DFT results

| formula | space group | functional | result |
|---|---|---|---|
| Sc₆CoCu | I4/mmm | DFT (r2SCAN) | mean Bader charge (Sc) 0.73 e; mean Bader charge (Co) -2.20 e; mean Bader charge (Cu) -1.97 e |
| CaMg₂Zn | Cmcm | DFT (r2SCAN) | mean Bader charge (Ca) 1.30 e; mean Bader charge (Mg) 0.77 e; mean Bader charge (Zn) -2.85 e |
| Ba2Au3InBi4 | P-4m2 | r2SCAN+rVV10 | mean Bader charge (Ba) 1.34 e; mean Bader charge (Au) -0.79 e; mean Bader charge (In) 0.13 e; mean Bader charge (Bi) -0.11 e |
| La₅YTe₆ | C2/m | r2SCAN+rVV10 | mean Bader charge (La) 1.48 e; mean Bader charge (Y) 1.70 e; mean Bader charge (Te) -1.51 e |
| YPd₄Sn₆ | I4̄2m | DFT (r2SCAN) | mean Bader charge (Y) 1.73 e; mean Bader charge (Pd) -0.80 e; mean Bader charge (Sn) 0.25 e |
| CaScInGa | P4mm | DFT (r2SCAN) | mean Bader charge (Ca) 1.28 e; mean Bader charge (Sc) 1.39 e; mean Bader charge (In) -1.22 e; mean Bader charge (Ga) -1.45 e |
| Ba₈Rh₃RuO₁₆ | I4/mmm | DFT (r2SCAN) | mean Bader charge (Ba) 1.55 e; mean Bader charge (Rh) 1.52 e; mean Bader charge (Ru) 2.00 e; mean Bader charge (O) -1.18 e |
| Cr4N | I41md | DFT (r2SCAN) | mean Bader charge (Cr) 0.42 e; mean Bader charge (N) -1.70 e |
| ScPd2Sb | I4/mmm | DFT (r2SCAN) | mean Bader charge (Sc) 1.60 e; mean Bader charge (Pd) -0.66 e; mean Bader charge (Sb) -0.28 e |
| Mg₇Rh₂Sn₂ | Immm | DFT (r2SCAN) | mean Bader charge (Mg) 1.45 e; mean Bader charge (Rh) -3.52 e; mean Bader charge (Sn) -1.57 e |
| InTe | C2/m | r2SCAN+rVV10 | mean Bader charge (In) 0.62 e; mean Bader charge (Te) -0.62 e |
| La6Si11 | P21/c | DFT (r2SCAN) | mean Bader charge (La) 1.42 e; mean Bader charge (Si) -0.78 e |